Computed values

Crystal	Space group	Functional	Near-Fermi-level density of states (DOS, window half-width ≈ 0.2 eV) [states/eV per atom]	Spin polarisation in the vicinity of the Fermi level [%]	max. atomic spin moment m_s [Bohr magnetons]
Pb2RuTaO6	P4/mmm	PBEsol	0.305	-39.21	0.552